r2SCAN with HSE06's shift predicts that amorphous Hf68Zr17Al10Si5 oxynitride with 20% N (remark: a learned potential made the glass) has a calculated Tauc-plot optical bandgap of 4.05 eV and a n(633 nm) of 2.194. r2SCAN+rVV10 predicts that glassy ZnO/Al2O3-doped SnO2 (11.6 mol% ZnO and 5.3 mol% Al2O3) (remark: a learned potential made the glass) has a mass density of 6.240 g cm⁻³, an E-modulus of 131 GPa, an average coordination number of the cations of 5.61, an average nearest-neighbor bond length of 2.042 Å and a formation energy of -1.85 eV/atom. r2SCAN+rVV10 predicts that glassy Ti0.6Zr0.33Te0.07O2 (remark: a learned potential made the glass) has a mass density of 4.565 g cm⁻³, an E-modulus of 120 GPa, an average coordination number of the cations of 5.86, an average nearest-neighbor bond length of 2.019 Å and a formation energy of -3.26 eV/atom. r2SCAN with HSE06's shift gives glassy Ta2O5-doped ZrO2 (19 mol% Ta2O5) (remark: a learned potential made the glass) a calculated Tauc-plot optical bandgap of 4.83 eV and a n(633 nm) of 2.188. r2SCAN meta-GGA predicts that amorphous Zn56Mg26Si18 oxide (remark: a learned potential made the glass) has a static relative permittivity ε_r of 11.2. r2SCAN with HSE06's shift gives glassy Ta2O5-Al2O3 (48 mol% Al2O3, balance Ta2O5) (remark: a learned potential made the glass) a calculated Tauc-plot optical bandgap of 4.88 eV and a n(633 nm) of 1.919. r2SCAN+rVV10 predicts that glassy Al0.58Si0.42O0.95N0.51 (remark: a learned potential made the glass) has a mass density of 2.948 g cm⁻³, an E-modulus of 160 GPa, an average coordination number of the cations of 4.15, an average nearest-neighbor bond length of 1.772 Å and a formation energy of -2.37 eV/atom. r2SCAN meta-GGA predicts that glassy Al0.51Ca0.27Ba0.22O0.5N0.5 (remark: a learned potential made the glass) has a static relative permittivity ε_r of 13.7. r2SCAN meta-GGA gives amorphous In52Sn30Zn11Si7 oxide (remark: a learned potential made the glass) a static relative permittivity ε_r of 15.5. r2SCAN with HSE06's shift predicts that amorphous Si87Ca13 oxynitride with 66% N (remark: a learned potential made the glass) has a calculated Tauc-plot optical bandgap of 4.90 eV and a n(633 nm) of 1.854. r2SCAN meta-GGA predicts that glassy SiO2-MgO-P2O5 (20.5 mol% MgO and 8.1 mol% P2O5, balance SiO2) (remark: a learned potential made the glass) has a static relative permittivity ε_r of 4.52. r2SCAN+rVV10 gives glassy Se72Sb15Ge13 (remark: a learned potential made the glass) a mass density of 4.577 g cm⁻³, an E-modulus of 15.1 GPa, an average number of nearest neighbors per atom of 2.46, an average nearest-neighbor bond length of 2.475 Å and a formation energy of -0.124 eV/atom. r2SCAN meta-GGA predicts that amorphous Fe71B11Si9Y9 (remark: a learned potential made the glass) has a mass density of 6.616 g cm⁻³, an average number of nearest neighbors per atom of 11.8, an average nearest-neighbor bond length of 2.605 Å and a formation energy of -0.0131 eV/atom. r2SCAN with HSE06's shift predicts that glassy Se39As37Ge24 (remark: a learned potential made the glass; this method failed a lab check: Tauc gap, between like materials) has a calculated Tauc-plot optical bandgap of 1.13 eV. HSE06 hybrid DFT gives glassy Si0.94Ti0.06O1.06N0.62 (remark: a learned potential made the glass) a calculated band gap including tail states of 2.96 eV. r2SCAN meta-GGA gives amorphous Si44Ge17Te39 (remark: a learned potential made the glass) a static relative permittivity ε_r of 15.9.